[r2SCAN+U] monoclinic O8 P2 Sc1 V1 in C2/m: average on-site harmonic force constant for scandium = 229 N/m, average on-site harmonic force constant for vanadium = 320 N/m, average on-site harmonic force constant for phosphorus = 988 N/m, average on-site harmonic force constant for oxygen = 348 N/m
[r²SCAN] triclinic K1 Mn1 O8 Se2 in P-1: average on-site harmonic force constant for potassium = 31 N/m, average on-site harmonic force constant for manganese = 306 N/m, average on-site harmonic force constant for selenium = 906 N/m, average on-site harmonic force constant for oxygen = 261 N/m
[r²SCAN] orthorhombic Ba2 Ir1 O5 in Pnma: average on-site harmonic force constant for barium = 92 N/m, average on-site harmonic force constant for iridium = 714 N/m, average on-site harmonic force constant for oxygen = 178 N/m
[r2SCAN+U] HfVSi2O7 in C2: average on-site harmonic force constant for hafnium = 393 N/m, average on-site harmonic force constant for vanadium = 182 N/m, average on-site harmonic force constant for silicon = 732 N/m, average on-site harmonic force constant for oxygen = 325 N/m
[r2SCAN+rVV10] MgHg2CdTe4 in I-42m: average on-site harmonic force constant for magnesium = 80 N/m, average on-site harmonic force constant for mercury = 62 N/m, average on-site harmonic force constant for cadmium = 76 N/m, average on-site harmonic force constant for tellurium = 101 N/m
[r²SCAN] trigonal Be1 Se2 Zn1 in P3m1: average on-site harmonic force constant for zinc = 121 N/m, average on-site harmonic force constant for beryllium = 97 N/m, average on-site harmonic force constant for selenium = 152 N/m
[r²SCAN] monoclinic F4 Hf1 in P21/c: average on-site harmonic force constant for hafnium = 445 N/m, average on-site harmonic force constant for fluorine = 149 N/m
[r²SCAN] scheelite-type CaCrO4: average on-site harmonic force constant for calcium = 91 N/m, average on-site harmonic force constant for chromium = 969 N/m, average on-site harmonic force constant for oxygen = 262 N/m
[r2SCAN+rVV10] orthorhombic Cs2 Hg3 Se4 in Ibam: average on-site harmonic force constant for cesium = 25 N/m, average on-site harmonic force constant for mercury = 93 N/m, average on-site harmonic force constant for selenium = 90 N/m
[r2SCAN+rVV10] Cu2Ga2Te3Se in C2: average on-site harmonic force constant for copper = 71 N/m, average on-site harmonic force constant for gallium = 131 N/m, average on-site harmonic force constant for tellurium = 139 N/m, average on-site harmonic force constant for selenium = 136 N/m
[r²SCAN] Mg6Sn2Ge in Immm: average on-site harmonic force constant for magnesium = 63 N/m, average on-site harmonic force constant for tin = 106 N/m, average on-site harmonic force constant for germanium = 93 N/m
[r²SCAN] Ba2CaF6 in Immm: average on-site harmonic force constant for barium = 129 N/m, average on-site harmonic force constant for calcium = 99 N/m, average on-site harmonic force constant for fluorine = 65 N/m
[r2SCAN+U] tetragonal O4 Sn1 V1 in I41md: average on-site harmonic force constant for tin = 427 N/m, average on-site harmonic force constant for vanadium = 306 N/m, average on-site harmonic force constant for oxygen = 228 N/m
[r²SCAN] tetragonal Au1 Na3 O2 in P42/mnm: average on-site harmonic force constant for sodium = 60 N/m, average on-site harmonic force constant for gold = 204 N/m, average on-site harmonic force constant for oxygen = 162 N/m
[r²SCAN] trigonal H6 K2 Mg1 Ru1 in P-3m1: average on-site harmonic force constant for potassium = 30 N/m, average on-site harmonic force constant for magnesium = 141 N/m, average on-site harmonic force constant for ruthenium = 441 N/m, average on-site harmonic force constant for hydrogen = 72 N/m
[r2SCAN+rVV10] hexagonal ordered W0.5Mo0.5Se1.5S0.5 in P-6m2: average on-site harmonic force constant for tungsten = 385 N/m, average on-site harmonic force constant for molybdenum = 366 N/m, average on-site harmonic force constant for selenium = 201 N/m, average on-site harmonic force constant for sulfur = 209 N/m